Computed values

At the r²SCAN+rVV10 level, P63/mmc MoTe2(0001) on Pmc21 AlGaN2(010) [wurtzite (10-10)] shows an interfacial work of separation of 0.485 J m-2, a shortest interfacial contact distance of 3.37 Å and an interfacial dipole of -0.205 eV.